DFT results

Cu₆PtNi (P4/mmm) was studied in HSEsol, where its density of states within about 0.2 eV of the Fermi energy equals 0.265 states/eV per atom. Bi₂ZnTi₆ (P6̄2m) was studied in DFT-LDA, where its density of states within about 0.2 eV of the Fermi energy equals 0.754 states/eV per atom. Within GGA-PBEsol, Sn₃Rh₅ (Cmmm) (biaxially strained by -3.6% in the (001) plane) is found to have a density of states within about 0.2 eV of the Fermi energy of 0.637 states/eV per atom, a strain energy of 42.16 meV per atom and a half-trace of the in-plane stress tensor (compression negative) of -12.57 GPa. HfSb (P4/nmm) was studied in BEEF-vdW, where its density of states within about 0.2 eV of the Fermi energy equals 0.563 states/eV per atom and its ⟨vF⟩ equals 4.993 10⁵ m/s.